DFT results

Calculations on ordered GeTe$_{0.5}$S$_{0.5}$ [Pm] with r2SCAN+rVV10 yield a crystal density of 5.02 g/cm^3, an energy relative to competing phases of 95 meV per atom and a cohesive energy (E$_{coh}$) of 3.52 eV atom⁻¹.
With r2SCAN+rVV10, we obtain for ordered MgTe$_{0.2}$Se$_{0.8}$ [I$\bar{4}$m2] a crystal density of 3.43 g/cm^3, an energy relative to competing phases of 30 meV per atom and a cohesive energy (E$_{coh}$) of 3.59 eV atom⁻¹.
Calculations on MgZnTi2O6 [R3] with r²SCAN yield a crystal density of 4.56 g/cm^3, an energy relative to competing phases of 4 meV per atom and a cohesive energy (E$_{coh}$) of 5.90 eV atom⁻¹.
With r²SCAN, we obtain for intermetallic HfTiIr [Imma] a crystal density of 13.50 g/cm^3, an energy relative to competing phases of -31 meV per atom, a cohesive energy (E$_{coh}$) of 6.90 eV atom⁻¹ and a DOS at the Fermi level of 0.67 per eV per atom.
Calculations on the tin telluride Sn$_3$Te$_4$ [Cmmm] with r²SCAN yield a crystal density of 6.13 g/cm^3, an energy relative to competing phases of 28 meV per atom, a cohesive energy (E$_{coh}$) of 2.90 eV atom⁻¹ and a DOS at the Fermi level of 0.44 per eV per atom.
In experiments on Sr3AlAs3 (orthorhombic), the density is 4.29 g/cm³ (200 K, from X-ray cell). Calculations on Sr3AlAs3 [Cmce] with r²SCAN yield a crystal density of 4.24 g/cm^3, an energy relative to competing phases of -42 meV per atom and a cohesive energy (E$_{coh}$) of 3.78 eV atom⁻¹.
With r²SCAN, we obtain for intermetallic BaGaBi$_2$ [I4/mmm] a crystal density of 7.67 g/cm^3, an energy relative to competing phases of 81 meV per atom, a cohesive energy (E$_{coh}$) of 2.91 eV atom⁻¹ and a DOS at the Fermi level of 0.32 per eV per atom.
Calculations on ordered Ti$_2$Ga$_{0.5}$Al$_{2.5}$ [P4/m] with r²SCAN yield a crystal density of 4.15 g/cm^3 and a DOS at the Fermi level of 0.56 per eV per atom.